ordered Sn0.5Si0.5O2 (space group R-3m); WC; theoretical smallest direct gap 2.578 eV
cubic BaTiO3, uniaxially strained by -3% along [111]; DFT (LDA); theoretical smallest direct gap 1.614 eV [lab value: unstrained BaTiO3 (Pm-3m): band gap 3.41 eV (thermal gap from high-temperature equilibrium conductivity (above 600 C), conductivity minimum vs PO2)]